First-principles data

Task: estimate the CAM-B3LYP result for Ag4Ge2S4TeSe (space group Cm) (remark: doubtful: it includes the strain energy of another functional's geometry).
Answer: energy of mixing ΔE_mix (reference states: Ag2GeS2Se and Ag2GeS2Te, both in space group Cmc21) 3.977 meV atom⁻¹